Simulation summary

Na2CrO4 (I-42m), (100) surface, 5.5 Å film
functional: HSE06
surface energy per unit area: 0.24 J m⁻²

Au5CuSn6(10-10) surface (P-31m), 19.3 Å slab
functional: r2SCAN+SOC
remark: doubtful: it includes the strain energy of another functional's geometry
surface energy per unit area: 0.70 J m⁻²

Li2SnF6(001) surface (P4_2/mnm), 4.6 Å slab
functional: PET-OMat-S+D3(BJ) (machine-learned potential)
surface energy per unit area: 0.42 J m⁻²

CoCuAl2(110) surface (Fm-3m), 6.1 Å slab
functional: r2SCAN+rVV10
surface energy per unit area: 1.81 J m⁻²